First-principles data

| formula | system | method | remark | q_ads (Bader) [e] | ΔΦ_ads [eV] | maximum harmonic vibrational wavenumber of the adsorbate [cm⁻¹] |
|---|---|---|---|---|---|---|
| SiH4 adsorbed on Ir(211) precovered with 1.6 hfac per nm² | 1.82 nm² cell, hfac: hexafluoroacetylacetonate | rev-vdW-DF2 | it may split as it lands | 0.03 | 0.04 | 2192 |